formula, symmetry, method, result, lab value
Sc2SbO2, I4/mmm, r2SCAN+rVV10, ρ_calc 4.95 g/cc; decomposition energy ΔEd (compound minus competing phases) 55 meV atom⁻¹; cohesive energy (E_coh) 6.24 eV per atom; density of states at the Fermi level 0.11 per eV per atom, -
Zr2InN, P6_3/mmc, r2SCAN+rVV10, ρ_calc 7.46 g/cc; decomposition energy ΔEd (compound minus competing phases) -15 meV atom⁻¹; cohesive energy (E_coh) 6.12 eV per atom; density of states at the Fermi level 0.40 per eV per atom, density 7.53 g/cm³ (theoretical density from lattice parameters)
Na2O2, Cmce, r2SCAN+rVV10, ρ_calc 2.58 g/cc; decomposition energy ΔEd (compound minus competing phases) 14 meV atom⁻¹; cohesive energy (E_coh) 3.21 eV per atom, "Na2O2 (hexagonal, P-62m): density 2.6 g/cm³"
zinc phosphorus triselenide, P-31m, rev-vdW-DF2, ρ_calc 4.82 g/cc; decomposition energy ΔEd (compound minus competing phases) 14 meV atom⁻¹, -
CaCuAs, P6_3/mmc, r2SCAN+rVV10, ρ_calc 5.05 g/cc; decomposition energy ΔEd (compound minus competing phases) -86 meV atom⁻¹; cohesive energy (E_coh) 4.08 eV per atom, -
NaVTeO6, P3, r2SCAN+rVV10, ρ_calc 4.45 g/cc; decomposition energy ΔEd (compound minus competing phases) 40 meV atom⁻¹; cohesive energy (E_coh) 4.67 eV per atom, -
TlSbP2Se6, P21, r2SCAN+rVV10, ρ_calc 5.33 g/cc; decomposition energy ΔEd (compound minus competing phases) 16 meV atom⁻¹; cohesive energy (E_coh) 3.09 eV per atom, -
ThNi2Zn3, P6/mmm, r²SCAN, ρ_calc 9.61 g/cc; decomposition energy ΔEd (compound minus competing phases) -44 meV atom⁻¹; cohesive energy (E_coh) 3.67 eV per atom; density of states at the Fermi level 0.73 per eV per atom, -
LiCuBrCl, R3m, r2SCAN+D4, ρ_calc 3.60 g/cc; decomposition energy ΔEd (compound minus competing phases) 52 meV atom⁻¹, -
Sc2Re2C3, C2/m, r²SCAN, ρ_calc 9.37 g/cc; decomposition energy ΔEd (compound minus competing phases) 1 meV atom⁻¹; cohesive energy (E_coh) 7.07 eV per atom; density of states at the Fermi level 0.32 per eV per atom, -
CsTaMoO6, Ima2, r²SCAN, ρ_calc 5.90 g/cc; decomposition energy ΔEd (compound minus competing phases) -32 meV atom⁻¹; cohesive energy (E_coh) 6.09 eV per atom, -
proustite silver thioarsenite, -, r2SCAN+rVV10, ρ_calc 5.62 g/cc; decomposition energy ΔEd (compound minus competing phases) -3 meV atom⁻¹; cohesive energy (E_coh) 3.27 eV per atom, density 5.6 g/cm³